Computed values

We ran r2SCAN on In at an Ti site in a-TiN (mean over sites) (remark: not checked against measurements; a learned potential made the glass; some hops end in hardly any well; sites were chosen for an easy hop of the host's atom) and found that its migration barrier into a neighboring Ti vacancy is 0.46 eV and its ΔE<sub>a</sub> vs Ti self-diffusion, vacancy hop (barrier difference − binding) is -1.05 eV.
When the gas-phase dissociation ZrF(OH)2⁺ → ZrF(OH) + OH⁺ is calculated with ωB97M-V//ωB97X-D3(BJ) (remark: not checked against measurements; a ground state's spin is unsure), the 0 K dissociation energy is 11.94 eV.
We ran HSE06 on a substitutional vanadium impurity at the silicon site in 4H-silicon carbide [P6<sub>3</sub>mc, #186] (on the quasi-cubic site of Si, net spin 1 μB at charge 0 and 2 μB at charge -1) (remark: such values missed their lab check) and found that its Franck–Condon shift d<sub>FC</sub> in charge state 0, from the geometry of charge state -1 is 0.38 eV, its Huang–Rhys factor for lattice relaxation after the charge-state change -1 → 0, evaluated in charge state 0 is 4.3, its effective phonon frequency ħΩ for charge state 0 in the 0/-1 configuration coordinate diagram is 82 meV, its Franck–Condon shift d<sub>FC</sub> in charge state -1, from the geometry of charge state 0 is 0.38 eV, its Huang–Rhys factor for lattice relaxation after the charge-state change 0 → -1, evaluated in charge state -1 is 4.4 and its effective phonon frequency ħΩ for charge state -1 in the 0/-1 configuration coordinate diagram is 80 meV.
We ran binary-encounter-Bethe (BEB) theory on Hartree-Fock orbitals with an ωB97M-V threshold on gaseous MoBr2(CO)4 (name: dibromotetracarbonylmolybdenum) (remark: not checked against measurements; Hartree-Fock's electronic state may differ from DFT's) and found that its total electron-impact ionization cross section at 10 eV is 0.184 Å², its total electron-impact ionization cross section at 12 eV is 1.15 Å², its total electron-impact ionization cross section at 15 eV is 3.70 Å², its total electron-impact ionization cross section at 20 eV is 7.65 Å², its total electron-impact ionization cross section at 30 eV is 14.4 Å² and its total electron-impact ionization cross section at 50 eV is 20.1 Å².
When breakdown of CHNH already adsorbed on Co/Si-terminated CoSi<sub>2</sub>(110) into CH* and NH* is calculated with harmonic transition-state theory on RPBE//rev-vdW-DF2, the log10 of the forward rate constant in s⁻¹ at 200 °C is 1.4, the log10 of the forward rate constant in s⁻¹ at 300 °C is 3.4, the log10 of the forward rate constant in s⁻¹ at 400 °C is 4.8 and the log₁₀(k_−1/s⁻¹), reverse step, per site with θ = 1 for each reacting adsorbate, T = 300 °C is -1.0.
We ran r²SCAN-D4/SMD//B3LYP-D4 on the aqueous reaction between HF and GeF<sub>3</sub>-H that breaks the Ge–H bond (3 further explicit waters, etchant at 1 mol/L, an alternative to the lowest path found, associative path) (remark: this method missed its lab check; rough, as a constrained structure stands in for a saddle; ωB97M-V's barriers for Ge and SiGe are far above those from measured etch rates) and found that its overall free-energy barrier ΔG‡ (25 °C, largest climb from the reactants or any earlier minimum) is 74.9 kJ mol⁻¹.
When orthorhombic Pd<sub>2</sub>B [Pnnm, #58] (r2SCAN structure, axes c < a < b) is calculated with r²SCAN with spin–orbit coupling + Boltzmann transport with a constant relaxation time (remark: the same calculation in r2SCAN missed its lab check on Hall coefficients for a constant mean free path; so anisotropic that a polycrystal's value can lie far from the mean), the ordinary R<sub>H</sub> (B ∥ a, B → 0, 295 K) is 1.79 ×10⁻¹⁰ m³/C, the 295 K ordinary Hall coeff. (low field, B along b, − for electrons, + for holes) is -0.143 ×10⁻¹⁰ m³/C, the ordinary weak-field Hall coefficient at 295 K with the field along the c axis (negative for electron-like carriers) is 1.12 ×10⁻¹⁰ m³/C and the low-field ordinary Hall constant at 295 K, averaged over field directions (positive if hole-like) is 0.922 ×10⁻¹⁰ m³/C.
We ran rev-vdW-DF2 on the band of the O-H stretch of OH bonded to Hf (one mode per cell) at the reacting site before the step O-H* + WF6 → O-WF5* + HF on hydroxylated (-111) surface of monoclinic HfO<sub>2</sub> with 2.3 terminal OH/nm² and 2.3 bridging OH/nm² (1.3 nm² cell) (remark: not checked against measurements) and found that its IR band intensity per simulation cell (electric field along the surface normal) is 12 km/mol.
We ran a mean-field microkinetic model on r²SCAN+rVV10//rev-vdW-DF2 (worse than guessing on published processes) on thermal atomic layer deposition of Ru on Ru(0001) from RuH<sub>2</sub>(PF<sub>3</sub>)<sub>4</sub> and HCHO, with RuH<sub>2</sub>(PF<sub>3</sub>)<sub>4</sub> dosed first (doses: 10 Pa for 2 s then 100 Pa for 10 s, with 5 s purges) (remark: this model missed its lab check; no growth of Ru, with solid C favoured; that may be false, as this functional puts deposition too far uphill) and found that its net GPC (Ru, 100 °C) is 0.10 atoms/nm².
When (3-dimethylaminopropyl)dimethylindium adsorbed on bare wurtzite ZnO(10-10) (coverage 0.75 per nm², intact) is calculated with r²SCAN+rVV10 (remark: partly dissociated, with a bond stretched by over 18%), the E<sub>def</sub>(surface) is 0.49 eV, the adsorbate distortion energy is 1.12 eV, the adsorbate-slab interaction energy, excluding deformation energies is -4.00 eV and the non-local van der Waals contribution to the adsorption energy is -0.76 eV.
We ran scalar-relativistic r²SCAN on a homonuclear pair of neutral chlorine atoms in isolation (lowest electronic state found, classical scattering by the repulsive part of the potential, by centre-of-mass energy) (remark: not checked against measurements) and found that its elastic momentum-transfer cross section Q<sub>m</sub> at 100 eV is 3.29 Å², its elastic momentum-transfer cross section Q<sub>m</sub> at 300 eV is 1.92 Å², its elastic momentum-transfer cross section Q<sub>m</sub> at 1000 eV is 0.829 Å² and its elastic momentum-transfer cross section Q<sub>m</sub> at 3000 eV is 0.356 Å².
When the reaction O-H* + Mo(NtBu)2(NMe2)2 → O-Mo(NtBu)2(NMe2)* + HNMe2 (Mo(NtBu)2(NMe2)2 = bis(tert-butylimido)bis(dimethylamido)molybdenum) at a full inhibitor layer of (dimethylamino)trimethylsilane (bound by SiMe3(NMe2) + H* → SiC3H9* + C2H7N; 2.7 per nm²), less one molecule per cell, on amorphous Al2O3 with 7.2 OH per nm² (1.11 nm² cell, gas at 10 Pa) is calculated with transition-state theory on HSE06-D3(BJ)//r²SCAN+rVV10 (remark: not checked against measurements; from a constrained structure, not a true saddle; one patch of a glass that a learned potential made; the slab has a lower form; the true top may be higher; with estimated vibrations), the log10 of the reactive uptake coefficient at 250 °C is -7.3.
When ScCl<sub>3</sub> + Zn(C<sub>2</sub>H<sub>5</sub>)<sub>2</sub> → Sc(C<sub>2</sub>H<sub>5</sub>)Cl<sub>2</sub> + Zn(C<sub>2</sub>H<sub>5</sub>)Cl (gas-phase ligand exchange) is calculated with collision-limit rate theory on CCSD(T)//ωB97X-D3(BJ) (remark: not checked against measurements; no saddle was found, and the real rate may be far lower), the upper limit to log₁₀ k at 100 °C (high-pressure limit, k in cm³ molecule⁻¹ s⁻¹) is -14.6, the upper limit to log₁₀ k at 200 °C (high-pressure limit, k in cm³ molecule⁻¹ s⁻¹) is -13.3, the upper limit to log₁₀ k at 300 °C (high-pressure limit, k in cm³ molecule⁻¹ s⁻¹) is -12.5 and the upper limit to log₁₀ k at 400 °C (high-pressure limit, k in cm³ molecule⁻¹ s⁻¹) is -12.0.
When the reaction CH3* + H* → CH4(g) (recombinative desorption) at two bonded surface atoms (Si-CH3 and Ge-H) on H-covered Si(110) surface, apart from the reacting sites (1.25 nm² cell) is calculated with HSE06-D3(BJ)//r²SCAN+rVV10 (remark: not checked against measurements), the energy change of reaction, final state = separated products is 1.53 eV, the energy change of reaction up to the adsorbed products is 1.33 eV and the energy cost of desorbing the gaseous product from the surface is 0.21 eV.
We ran scalar-relativistic PBE0 on an isolated F⁰–Mg⁰ atom pair (lowest electronic state found, relative to the separate atoms) (remark: not checked against measurements) and found that its two-body interaction energy at 0.9 Å separation is 45.87 eV, its two-body interaction energy at 1 Å separation is 26.20 eV, its two-body interaction energy at 1.1 Å separation is 13.22 eV, its two-body interaction energy at 1.2 Å separation is 5.334 eV, its two-body interaction energy at 1.3 Å separation is 0.670 eV and its two-body interaction energy at 1.4 Å separation is -2.011 eV.
We ran harmonic transition-state theory on r²SCAN+rVV10//rev-vdW-DF2 on the reaction W(CH3)* → W* + CH3* on W(110) (remark: the same calculation in rev-vdW-DF2 missed its lab check on barriers) and found that its log10 of the forward rate constant in s⁻¹ at 200 °C is 7.4, its log10 of the forward rate constant in s⁻¹ at 300 °C is 8.1, its log10 of the forward rate constant in s⁻¹ at 400 °C is 8.5 and its log₁₀(k_−1/s⁻¹), reverse step, per site with θ = 1 for each reacting adsorbate, T = 300 °C is 6.0.